Compound & Space group & System & Functional & Result \\
\hline
ZnBaOSe & Cmcm & p-type conduction & HSE06 with spin–orbit coupling & Seebeck coefficient α for a doping density of 1e+18/cm³ at room temperature 463 μV/K; Seebeck coefficient α for a doping density of 1e+19/cm³ at room temperature 270 μV/K; Seebeck coefficient α for a doping density of 1e+20/cm³ at room temperature 108 μV/K; Seebeck coefficient α for a doping density of 1e+21/cm³ at room temperature 32 μV/K \\
GaInCoO4 & Imma & - & r2SCAN+U & r.m.s. amplitude of vibration of gallium parallel to the a axis at 298 K 0.061 Å; rms vibrational amplitude of Ga in the b direction at 298 K 0.065 Å; u_rms of Ga along c at 298 K 0.063 Å; r.m.s. amplitude of vibration of oxygen parallel to the a axis at 298 K 0.073 Å; rms vibrational amplitude of O in the b direction at 298 K 0.073 Å; u_rms of O along c at 298 K 0.073 Å \\
Al2NiS4 & P4_122 & at 600 K & r2SCAN meta-GGA & force from third-order IFCs as % of that from second-order IFCs at classical thermal displacements 24; four-phonon share of heat-carrying phonon scattering in per cent 6; off-diagonal contribution to lattice thermal conductivity in percent 10 \\
Al4Y2Sr6O15 & C2 & free carriers (electrons) & r2SCAN with spin–orbit coupling & Seebeck coefficient α for a doping density of 1e+18/cm³ at 900 K -533 μV/K; Seebeck coefficient α for a doping density of 1e+19/cm³ at 900 K -336 μV/K; Seebeck coefficient α for a doping density of 1e+20/cm³ at 900 K -155 μV/K \\